Compound, Case, Method, Remark, Energy of the heaped or upright form less the flat-lying form [eV]
"Pd_2 cluster on α-cristobalite SiO2(101) (2.4 OSiMe3/nm², 2.4 OH/nm²)", unreacted with the surface, rev-vdW-DF2, the same calculation in r2SCAN+rVV10 missed its lab check; may include a change of the surface itself; an atom lies within the surface; rests on an intact structure that is metastable against reacting with the surface, 0.39
cluster of 2 Fe atoms on a MoTe2 monolayer, unreacted with the surface, r2SCAN+rVV10, this method missed its lab check; an atom lies within the surface; rests on an intact structure that is metastable against reacting with the surface, -1.14
"5-atom Pd cluster on the β-Si3N4(10-10) surface with NH2 and NH groups at 4.5 and 4.5 per nm², respectively", unreacted with the surface, r2SCAN+rVV10, this method missed its lab check; the flat form isn't level, -0.85
a 6-atom Sn cluster on monolayer 1T-HfS2, unreacted with the surface, rev-vdW-DF2, the same calculation in r2SCAN+rVV10 missed its lab check, -0.24
a 6-atom Nb cluster on bare β-Mo2N(001), unreacted with the surface, RPBE, the same calculation in r2SCAN+rVV10 missed its lab check; rests on an intact structure that is metastable against reacting with the surface, 0.32
Au_5 cluster on a 1T-SnS2 monolayer, unreacted with the surface, r2SCAN+rVV10, this method missed its lab check; the flat form isn't level, -0.49
Pd_6 cluster on a 1T-PtSe2 monolayer, unreacted with the surface, rev-vdW-DF2, the same calculation in r2SCAN+rVV10 missed its lab check; rests on an intact structure that is metastable against reacting with the surface, 0.10
Co3 cluster adsorbed on clean AlN(10-10), unreacted with the surface, PBEsol, the same calculation in r2SCAN+rVV10 missed its lab check, 1.64
a 3-atom Mn cluster on bare GaAs(110), unreacted with the surface, rev-vdW-DF2, the same calculation in r2SCAN+rVV10 missed its lab check; may include a change of the surface itself; an atom lies within the surface; rests on an intact structure that is metastable against reacting with the surface, -0.11
"a 3-atom Ag cluster on hydroxylated monoclinic HfO2(-111), with 2.3 terminal OH and 2.3 bridging OH per nm²", unreacted with the surface, r2SCAN+rVV10, this method missed its lab check, 0.33
"In_3/θ-TaN(0001):NH (1 ML, on the next N sites)", unreacted with the surface, PBEsol, the same calculation in r2SCAN+rVV10 missed its lab check; an idealized termination, 0.21
Rh5 cluster adsorbed on clean IrO2(110), unreacted with the surface, PBEsol, the same calculation in r2SCAN+rVV10 missed its lab check; the thin slab distorts, -0.87
a 6-atom Ag cluster on bare rutile TiO2(110), unreacted with the surface, PBEsol, the same calculation in r2SCAN+rVV10 missed its lab check; depends on the slab's thickness, -0.42
cluster of 6 Sn atoms on a WS2 monolayer, unreacted with the surface, rev-vdW-DF2, the same calculation in r2SCAN+rVV10 missed its lab check; the flat form isn't level, -0.92
2-atom Ni cluster on TiN(111) terminated by a complete F layer at the positions of the next N layer, unreacted with the surface, RPBE, "the same calculation in r2SCAN+rVV10 missed its lab check; rests on an intact structure that is metastable against reacting with the surface; the flat form may be barely stable, or a saddle; an idealized termination", -0.10
Re2 cluster adsorbed on clean TaC(100), unreacted with the surface, PBEsol, the same calculation in r2SCAN+rVV10 missed its lab check, 3.70